DFT results

excess Cu atom in non-crystalline SiO2, charge +2, Fermi level at mid-gap, mean over cells' lowest sites / HSE06 on r2SCAN geometries (remark: not checked against measurements; a learned potential made the glass) / solution energy relative to a free Cu atom: 1.01 eV
Si36F8O68 model of FSG (SiOF) containing 7 atom % F, one N2 molecule, at one cell's lowest site, centred 3.06 Å from the nearest atom of the undisturbed glass, closest contact N to F 3.04 Å / r2SCAN on r2SCAN+rVV10 geometries (remark: not checked against measurements; the glass is a bond-switching model) / solution energy (relative to the free gas, negative if bound): -0.08 eV